Simulation summary

formula & space group & method & energy relative to the R-3m structure [meV/atom] \\
\hline
MgCdO₂ & R3m & RPA@r²SCAN & 93.85 \\